Calculated properties

Q: What does a mean-field microkinetic model on r2SCAN+rVV10//rev-vdW-DF2 (worse than guessing on published processes) give for thermal ALD of Ir on Ir(211) using Ir(CH₂CHCH₂)₃ and H₂ (doses: 10 Pa for 2 s then 100 Pa for 10 s, with 5 s purges) (remark: this model missed its lab check; every site acts as a step edge in the model; the precursor already loosens a ligand as it lands; the model has no sink for the precursor's carbon, so any that stays limits growth; unlimited, CVD-like growth from an endless supply of gas, with solid C favoured; may be a numerical spike)?
A: The net GPC (Ir, 300 °C) is 520 atoms/nm².

Q: What does a mean-field microkinetic model on r2SCAN+rVV10//rev-vdW-DF2 (worse than guessing on published processes) give for Ir(acac)(CO)₂/SiH₃CH₃ thermal ALD of IrSi on Si-terminated IrSi(011) (b < a < c setting) (doses: 10 Pa for 2 s then 100 Pa for 10 s, with 5 s purges, acac: acetylacetonate) (remark: this model missed its lab check; growth from the precursor alone may be false; the precursor already loosens a ligand as it lands; the model has no sink for the precursor's carbon, so any that stays limits growth; saturation is unsure, as dense layers rebuild the surface; self-limited growth, off the film's composition, with solid C favoured; growth that counts as self-limited may still rise with the dose)?
A: The net GPC (Ir, 300 °C) is 0.75 atoms/nm² and the net GPC (Si, 300 °C) is 1.2 atoms/nm².